Q: What does PBEsol give for Si: the Si(001) surface with 1 Cl, 1 P, 1 Si and 2 H added, structure 5687a9?
A: The E − E_initial is -0.11 eV.

Task: estimate the r²SCAN result for In2O3: In2O3 with 3 O removed, in charge state +2, structure a1f4a3.
Answer: E − E_initial -0.35 eV

Task: estimate the PBEsol result for SiO2: α-quartz with 2 O and 2 H added, structure 2fdd81.
Answer: E − E_initial 0.06 eV

Task: estimate the PBEsol result for MoS2: monolayer MoS2 with 2 O and 2 H added, and 2 S removed, structure e2e60a.
Answer: E − E_initial -2.20 eV

Q: What does r²SCAN give for Al2O3: the α-Al2O3(0001) surface with 1 Cl, 1 F and 2 H added, and 1 O removed, structure 382138?
A: The E − E_initial is -0.26 eV.

Task: estimate the PBEsol result for HfO2: monoclinic HfO2 with 2 Ti and 2 H added, and 2 Hf removed, structure 10733d.
Answer: E − E_initial -0.91 eV

Task: estimate the PBEsol result for InSe: monolayer InSe with 1 F and 2 O added, structure 7482e9.
Answer: E − E_initial -3.92 eV

Q: What does PBEsol give for BN: monolayer hexagonal BN with 3 C added and 2 N removed, structure 4e1457?
A: The E − E_initial is -3.83 eV.